Calculated properties

- Br-covered Al(111) at a coverage of 10.9 Br atoms/nm², starting from the clean surface, 0.83 nm^2 surface supercell: RPBE//r²SCAN+rVV10 (remark: a rebuilt layer, which a real surface needn't reach; r2SCAN+rVV10 missed its lab check on level shifts) work function 5.40 eV, change in work function from the unmodified surface 1.38 eV
- Y in place of Al paired with O in place of N at the 180° domain wall on (10-10) in wurtzite AlN, the zigzag inversion boundary IDB*, charge +1, defect at (0.333, 0.667, 0) and (0.333, 0.667, -0.5) of the non-polar parent's cell, one defect per 93 Å² of wall, wall moving held flat: PBEsol on r²SCAN+rVV10 geometries (remark: not checked against measurements; uncorrected for its images' field, which can attract the wall) barrier for the wall to step through the defect (easier direction) 3.281 eV, barrier for the wall to step through the defect (harder direction) 3.464 eV, highest overall climb for the wall to pass the defect (easier direction) 3.451 eV, highest overall climb for the wall to pass the defect (harder direction) 3.464 eV
- the reaction CH4* → CH3* + H* on Ir(111) precovered with 7.8 CH3 per nm², 1.03 nm² cell: optB88-vdW//rev-vdW-DF2 (remark: the same calculation in rev-vdW-DF2 missed its lab check on clean surfaces' barriers; the barrier may be too high, as the path starts above the reactants' lowest state) activation barrier from the adsorbed reactant 1.99 eV, reverse activation barrier from the separately adsorbed products 0.71 eV, energy of the transition state relative to the gas-phase reactant 1.83 eV, energy of the transition state less that on the clean surface, both relative to the gas 1.31 eV
- formation of Mo(N(CH3)2)* and O* from MoO(N(CH3)2)* on the (321) surface of molybdenum: harmonic transition-state theory on RPBE//rev-vdW-DF2 log10 of the forward rate constant in s⁻¹ (200 °C) 7.5, log10 of the forward rate constant in s⁻¹ (300 °C) 8.5, log10 of the forward rate constant in s⁻¹ (400 °C) 9.2, log10 of the backward rate constant in s⁻¹ (300 °C, per site at unit coverages) 7.0